Computed values

Ti4S4Te3Se, freestanding sheet by CHGNet 0.3.0 (machine-learned potential) (remark: doubtful: the cell and its end members may not have kept one structure) -> alloy formation energy referenced to the corresponding TiSSe and TiSTe sheets -3.139 meV per atom